Calculated properties

Within r2SCAN, LaBiAl2O6 [I-42m] (uniaxial strain ε = -1.5% along [001]) is found to have a strain energy Es of 2.056 meV/atom and a uniaxial normal stress (compression negative) of -3.952 GPa.